C3H7N5O6 in P-1 was studied in r2SCAN+rVV10, where its energy above the convex hull equals 285 meV/atom, its cohesive energy of the solid equals 4.38 eV per atom and its crystal density equals 1.84 g/cm^3.
Within r2SCAN meta-GGA, FeCo4Zn2 in Cmmm is found to have an average Bader volume of Fe of 10.7 Å³, an average Bader volume of Co of 11.5 Å³ and an average Bader volume of Zn of 14.3 Å³.
Within r2SCAN+U, GdNi7O12 in Im-3 is found to have a gadolinium 5d density of states at the Fermi energy per eV per gadolinium atom of 0.014, a gadolinium 4f density of states at the Fermi energy per eV per gadolinium atom of 0.003, a nickel 3d density of states at the Fermi energy per eV per nickel atom of 0.15 and an oxygen 2p density of states at the Fermi energy per eV per oxygen atom of 0.16.
Mg5Sr2Si3 in P4mm was studied in r2SCAN meta-GGA, where its 11 component of the elastic stiffness tensor in Voigt notation equals 97.0 GPa, its 12 component of the elastic stiffness tensor in Voigt notation equals 19.1 GPa, its 13 component of the elastic stiffness tensor in Voigt notation equals 24.8 GPa, its 33 component of the elastic stiffness tensor in Voigt notation equals 99.8 GPa, its 44 component of the elastic stiffness tensor in Voigt notation equals 41.4 GPa and its 66 component of the elastic stiffness tensor in Voigt notation equals 34.3 GPa.
Within r2SCAN meta-GGA, ZrSrSiO5 in C2/c is found to have an electron effective mass in a direction tilted 3 degrees from the c axis of 0.81 m₀, an electron effective mass at 3° from the normal to the bc plane of 2.1 m₀ and a m_e* along b of 2.2 m₀.
Rh4MgLa in F-43m was studied in r2SCAN meta-GGA, where its Rh–Rh nearest-neighbor distance equals 2.64 angstrom, its nearest-neighbour La–Rh distance equals 3.11 angstrom and its nearest-neighbour Mg–Rh distance equals 3.11 angstrom.
AlAg2AsS4 in P1 was studied in r2SCAN meta-GGA, where its bulk modulus K equals 27 GPa.
Within r2SCAN meta-GGA, Al8In in I4/mmm is found to have a 11 component of the elastic stiffness tensor in Voigt notation of 117 GPa, a 12 component of the elastic stiffness tensor in Voigt notation of 71.4 GPa, a 13 component of the elastic stiffness tensor in Voigt notation of 58.6 GPa, a 33 component of the elastic stiffness tensor in Voigt notation of 133 GPa, a 44 component of the elastic stiffness tensor in Voigt notation of 29.5 GPa and a 66 component of the elastic stiffness tensor in Voigt notation of 24.3 GPa.
Within r2SCAN meta-GGA, PaCr2NaO8 in I-4m2 is found to have a magnetization M of 0.00 Bohr magnetons per atom.
Within r2SCAN meta-GGA, InPdAgF6 in P42nm is found to have a Weiss temperature of -10 K.
Within r2SCAN shifted to the HSE06 gap+SOC, UTl4Se5 in I4/m is found to have a n(E ⊥ c) at 589 nm of 3.76 and a refractive index n in the crystallographic c direction at λ = 589 nm of 3.66.
Within r2SCAN+rVV10, Bi2PdCa in Cmcm is found to have a g(E_F) of 0.45 per eV per atom.